{"formula": "WCoY2O6", "sg": "R-3, rhombohedral", "case": "lattice parameters set to Y2CoCrO6 values", "xc": "r2SCAN meta-GGA", "theoretical bandgap [eV]": 0.19}
{"formula": "LiNiMg2", "sg": "Fm-3m, cubic", "xc": "PBEsol+DMFT", "max. long-lived d moment (PM state) [μ_B]": 0.040, "largest instantaneous d-shell magnetic moment [μ_B]": 0.844, "quasiparticle mass enhancement": 1.108}
{"formula": "Ga2Nb2Fe", "sg": "P4/mbm, tetragonal", "xc": "MS-PBEl", "volume [Å^3/atom]": 15.6}
{"formula": "Y5As4Te", "sg": "Immm", "xc": "BEEF-vdW", "electronic density of states near the Fermi level (within about 0.2 eV) [states/eV per atom]": 0.198}